Simulation summary

Within DFT-r2SCAN, the (100) facet of monoclinic WTiGe2Si2 [C2] (4.2 Å film) (remark: doubtful: it includes the strain energy of another functional's geometry) is found to have a surface energy γ of 1.44 J/m^2.

Within SevenNet-0 (machine-learned potential), the (010) surface of GeSiO4 [P21/c] (8.6 Å film) is found to have a surface energy γ of 0.85 J/m^2.

The (11-20) facet of rhombohedral Cu3AgPt [R3m] (4.1 Å film) was studied in SevenNet-0 (machine-learned potential), where its surface energy γ equals 1.42 J/m^2.

Within DFT-PBEsol, the (100) facet of tetragonal CuW [P4/nmm] (7.9 Å film) is found to have a surface energy γ of 2.86 J/m^2.

The (110) facet of tetragonal Ga2CoRu [P4/mmm] (6.2 Å film) was studied in DFT (LDA), where its surface energy γ equals 2.00 J/m^2.

The (010) facet of monoclinic ZrHfSe4 [P21/m] (4.0 Å film) was studied in DFT-PBEsol (remark: doubtful: it includes the strain energy of another functional's geometry), where its surface energy γ equals 0.48 J/m^2.

The (100) facet of orthorhombic Al2CuCoRu2 [Cmmm] (4.1 Å film) was studied in WC (remark: doubtful: it includes the strain energy of another functional's geometry), where its surface energy γ equals 2.51 J/m^2.

The (11-20) surface of InGaNSb [R3m] (3.9 Å film) was studied in PET-MAD-S 1.6 (machine-learned potential), where its surface energy γ equals 0.29 J/m^2.

The (001) facet of orthorhombic cesium triiodide [Pnma] (15.7 Å film) was studied in DFT-r2SCAN, where its surface energy γ equals 0.09 J/m^2.

The (11-20) surface of InAlN2 [R-3m] (9.2 Å film) was studied in DFT (LDA) (remark: doubtful: it includes the strain energy of another functional's geometry), where its surface energy γ equals 2.05 J/m^2.

Within MACE-MPA-0 (machine-learned potential), the (001) surface of CaSeO4 [I41/a] (11.6 Å film) is found to have a surface energy γ of 0.33 J/m^2.

The (110) facet of bcc molybdenum (15.7 Å film) was studied in DFT-PBE, where its surface energy γ equals 2.84 J/m^2. Experiment gives Mo (Im-3m) a mean surface energy of 2.6 J/m².

Within PET-OMAD-S (machine-learned potential), the (11-20) surface of Mg3ZnS4 [R-3m] (9.1 Å film) is found to have a surface energy γ of 0.90 J/m^2.

The (10-10) facet of hexagonal zinc selenide (14.0 Å film) was studied in DFT-PBEsol (remark: doubtful: it includes the strain energy of another functional's geometry), where its surface energy γ equals 0.36 J/m^2. Measurements on ZnSe (F-43m) find a surface energy of 0.6 J/m² ((110) face, fracture energy, fracture experiments).

The (110) facet of tetragonal PdFe2Ru [P4/mmm] (6.3 Å film) was studied in DFT-PBEsol (remark: not the ground state), where its surface energy γ equals 2.20 J/m^2.

The (100) surface of Al3P2As [I-4m2] (5.9 Å film) was studied in DFT-PBEsol (remark: doubtful: it includes the strain energy of another functional's geometry), where its surface energy γ equals 0.98 J/m^2.